PBEsol run on GaPdMg (I4mm, tetragonal) finished: B0 = 93 GPa
EAM (force field) run on Pd3Ni2Co5Fe2 (C2/m, monoclinic) finished: B0 = 162 GPa
PET-MAD-S 1.6 (machine-learned potential) run on AgNa3Ra2Si2S8 (P2, monoclinic) finished: B0 = 39 GPa
PET-MAD-S 1.6 (machine-learned potential) run on Hf4SiC2 (Cmcm) finished: B0 = 169 GPa
MACE-MPA-0 (machine-learned potential) run on CoFeMn2 (I4/mmm, tetragonal) finished: B0 = 103 GPa
EAM (force field) run on Al3Ag3Cu (R3, rhombohedral) finished: B0 = 120 GPa
PBEsol run on ordered Sr0.5Ca0.5Ag (P4/mmm, tetragonal) finished: B0 = 37 GPa
PET-OMat-S (machine-learned potential) run on ordered LaP0.5As0.5 (P4/mmm, tetragonal) finished: B0 = 68 GPa